RPBE ΔSCF on r2SCAN+rVV10 geometries predicts that a surface Mo atom (bonded to H and 10 Mo; level with the adsorbate-free surface's top heavy atom; one of 2 alike) beside reacted HF (split into F (on Mo) and H (on Mo)) on pristine molybdenum (110) substrate (coverage 0.89 per nm²) (remark: its lab check passed, but had no case like this; other products may be lower) has an EB(Mo 3d5/2) (EF = 0, calibrated to one experimental line) of 227.73 eV and a Mo 3d5/2 core-level shift with respect to the substrate line of -0.16 eV.